Simulation summary

GaN (0001) growth surface, 2×2, with N adatoms and H surface coverage, neutral Si atom on Ga's site, slab model with a 1.05 nm² lateral cell by RPBE//r²SCAN+rVV10 (remark: r2SCAN+rVV10 missed its lab check; the polar slab has an unscreened field) → segregation energy from the fifth atomic layer to the top atomic layer (a covered site) (negative if favourable) -0.28 eV, segregation energy from the fifth atomic layer to the top atomic layer (a site that bears an adatom) (negative if favourable) 0.38 eV, third-atomic-layer segregation energy referenced to the fifth atomic layer (negative if exothermic) -0.28 eV